At the HSE06 on r2SCAN geometries level, an O atom (bonded to 2 In and 2 Ga; 2.99 Å from the defect) at an O vacancy (charge +2; the missing O was bonded to 3 In; nearest metals In at 2.3 Å, In at 2.6 Å, In at 2.7 Å, Ga at 2.8 Å and Ga at 3.1 Å) in amorphous InGaZnO4 quenched at 3 K/ps (remark: such values missed their lab check; a learned potential made the glass) shows a ¹⁷O quadrupole coupling C_Q (eQV_zz/h) of 5.08 MHz.
According to DFT (r2SCAN), an O atom (bonded to 3 Ga at 1.86 to 1.91 Å) in amorphous Ga2O3 (defect-free, quenched sample 1) (remark: such values missed their lab check; a learned potential made the glass) has a ¹⁷O quadrupole coupling C_Q (eQV_zz/h) of 4.42 MHz and an EFG asymmetry parameter η of 0.19.
According to DFT (r2SCAN), an O atom (neighbours In at 2.08 Å (which has 6 O), In at 2.15 Å (4 O), In at 2.15 Å (5 O), In at 2.57 Å (5 O); 3.49 Å from the defect) at an O vacancy (charge 0; the missing O was bonded to 4 In; nearest metals In at 1.9 Å, In at 2.2 Å, In at 2.6 Å, In at 2.7 Å and Zn at 3.2 Å) in non-crystalline In–Ga–Zn oxide with [In]:[Ga]:[Zn] = 2:1:1 (remark: such values missed their lab check; a learned potential made the glass) has a ¹⁷O quadrupole coupling C_Q (eQV_zz/h) of -2.64 MHz and an EFG asymmetry parameter η of 0.35.
According to LAK on r2SCAN geometries, an O atom (bonded to 2 In and 2 Zn; 2.80 Å from the defect) at an O vacancy (charge 0; the missing O was bonded to 1 In, 1 Ga and 1 Zn; nearest metals In at 1.4 Å, Zn at 1.9 Å, Zn at 2.7 Å, Ga at 3.1 Å and In at 3.4 Å) in amorphous In-Ga-Zn oxide (In:Ga:Zn = 4:2:3) (remark: such values missed their lab check; a learned potential made the glass) has a ¹⁷O quadrupole coupling C_Q (eQV_zz/h) of 2.17 MHz.
At the LAK on r2SCAN geometries level, an O atom (bonded to 1 In, 2 Ga and 1 Zn; 2.62 Å from the defect) at an O vacancy holding two H (charge 0; as two H on metals; the missing O was bonded to 1 In, 2 Ga and 1 Zn; nearest metals Ga at 1.8 Å, Ga at 2.1 Å, In at 2.1 Å, Zn at 2.6 Å and Zn at 3.6 Å) in amorphous In-Ga-Zn oxide (In:Ga:Zn = 1:2:1) (remark: such values missed their lab check; a learned potential made the glass) shows a ¹⁷O quadrupole coupling C_Q (eQV_zz/h) of 1.87 MHz.
At the DFT (r2SCAN) level, an O atom (bonded to 2 Ga and 1 Zn at 1.86 to 2.04 Å) (the lower in coupling of 2 such) in amorphous oxide of Ga and Zn in the atomic ratio 5:1 (non-defective cell, melt-quench realization 2) (remark: such values missed their lab check; a learned potential made the glass) shows a ¹⁷O quadrupole coupling C_Q (eQV_zz/h) of 5.38 MHz and an EFG asymmetry parameter η of 0.27.
According to HSE06 on r2SCAN geometries, an O atom (bonded to 3 In and 1 Zn; 2.90 Å from the defect) at interstitial H (charge -1; as a hydroxyl; nearest metals Zn at 2.4 Å, Zn at 2.4 Å, Zn at 2.6 Å, In at 2.6 Å and In at 2.7 Å) in non-crystalline In–Ga–Zn oxide with [In]:[Ga]:[Zn] = 3:1:2 (remark: such values missed their lab check; a learned potential made the glass; it may ionize in a larger cell; metals trap two of the electrons, and in HSE06 such forms are almost never as stable as charge +1) has a ¹⁷O quadrupole coupling C_Q (eQV_zz/h) of -0.97 MHz.
At the HSE06 on r2SCAN geometries level, an O atom (bonded to 1 In and 3 Zn; 2.82 Å from the defect) at interstitial H (charge -1; as a hydroxyl; nearest metals Zn at 2.1 Å, In at 2.4 Å, Zn at 2.5 Å, Zn at 2.6 Å and Zn at 2.9 Å) in amorphous In-Ga-Zn oxide (In:Ga:Zn = 5:1:6) (remark: such values missed their lab check; a learned potential made the glass; the structure isn't a minimum in HSE06; it may ionize in a larger cell; metals trap two of the electrons, and in HSE06 such forms are almost never as stable as charge +1; includes a lasting rearrangement of the glass) shows a ¹⁷O quadrupole coupling C_Q (eQV_zz/h) of 2.73 MHz.